Compound & Space group & Case & Method & Remark & Result \\
\hline
orthorhombic Rb2PbO3 & No. 62 & self-trapped hole (STH) & r²SCAN & - & self-trapping energy 0.69 eV; energy level above the valence band maximum 1.63 eV; distortion energy E_dist 0.94 eV; activation energy for hopping 0.19 eV \\
orthorhombic ScSbTe3 & No. 62 & self-localized electron & r2SCAN+rVV10 & no self-trapped carrier was found & self-trapping energy 0.00 eV \\
monoclinic Sc2Se2S & No. 12 & self-trapped hole (STH) & r²SCAN & no self-trapped carrier was found & self-trapping energy 0.00 eV \\
Ba(OH)Br & Pnma & self-trapped electron & r²SCAN & no self-trapped carrier was found & self-trapping energy 0.00 eV \\
orthorhombic PtSiSb & No. 61 & self-localized electron & r²SCAN & no self-trapped carrier was found & self-trapping energy 0.00 eV \\
InGa2Sb3 & Cc & self-trapped hole & r2SCAN+rVV10 & no self-trapped carrier was found & self-trapping energy 0.00 eV \\
Pa3Rh3Sb4 & I-43d & self-trapped electron & r²SCAN & no self-trapped carrier was found & self-trapping energy 0.00 eV \\
rhombohedral TlNdS2 & No. 166 & self-localized electron & r2SCAN+rVV10 & no self-trapped carrier was found & self-trapping energy 0.00 eV \\
α-SrCN2 & - & self-localized electron & r²SCAN & - & self-trapping energy 0.48 eV; energy level below the conduction band minimum 2.81 eV; distortion energy E_dist 2.33 eV \\
triclinic SbPS4 & No. 2 & self-localized electron & r2SCAN+rVV10 & - & self-trapping energy 0.27 eV; energy level below the conduction band minimum 1.15 eV; distortion energy E_dist 0.88 eV; activation energy for hopping 0.23 eV \\
orthorhombic Sr2PO3N & No. 62 & self-trapped hole (STH) & r²SCAN & - & self-trapping energy 0.71 eV; energy level above the valence band maximum 1.87 eV; distortion energy E_dist 1.16 eV; activation energy for hopping 0.33 eV \\
trigonal SrCa2P2 & No. 164 & self-trapped hole (STH) & r2SCAN+rVV10 & no self-trapped carrier was found & self-trapping energy 0.00 eV \\
Sr2GeO4 & P21/c & self-trapped electron & r²SCAN & - & self-trapping energy 0.45 eV; energy level below the conduction band minimum 2.63 eV; distortion energy E_dist 2.18 eV \\
monoclinic CaO2 & No. 15 & self-trapped hole (STH) & r²SCAN & - & self-trapping energy 0.79 eV; energy level above the valence band maximum 2.12 eV; distortion energy E_dist 1.33 eV; activation energy for hopping 0.35 eV \\
orthorhombic HfSnS3 & No. 62 & self-localized electron & r2SCAN+rVV10 & no self-trapped carrier was found & self-trapping energy 0.00 eV \\
K2GeF6 & P-3m1 & self-trapped hole & r²SCAN & - & self-trapping energy 1.75 eV; energy level above the valence band maximum 4.30 eV; distortion energy E_dist 2.55 eV \\